Computed values

Formula, System, Method, Remark, ΔEB(Zn 2p3/2) relative to Zn bonded to 2 C in gas-phase DEZ [eV], Initial-state part of the Zn 2p3/2 shift (relative to Zn bonded to 2 C in gaseous ZnEt2) [eV], Final-state (screening) part of the Zn 2p3/2 shift (relative to Zn bonded to 2 C in gaseous ZnEt2) [eV]
"hydroxylated wurtzite ZnO(0001), with 5.6 bridging OH per nm²", "Zn atom (in C2H5OZn; bonded to O, and to 2 O of the surface) of the adsorbed product of the step O-ZnEt* + H2O2 → O-Zn(OEt)* + H2O (earlier: ZnEt2 binds at O-H and loses Et as C2H6), coverage 0.92 per nm²", r2SCAN ΔSCF on r2SCAN+rVV10 geometries, not checked against measurements; the slab has an unscreened polarization field; the product may have lower forms, -3.93, -3.05, -0.88